First-principles data

formula	case	method	remark	final-state (FS) bond length of the new Ru–O bond [Å]
amorphous SiO2 with 4.1 OH per nm²	reaction O-H* + Ru(EtCp)(NC4H4) → O-Ru(EtCp)* + pyrrole (Ru(EtCp)(NC4H4) = (ethylcyclopentadienyl)(pyrrolyl)ruthenium), 1.45 nm² cell	r2SCAN+rVV10	one patch of a glass that a learned potential made; the slab has a lower form	1.99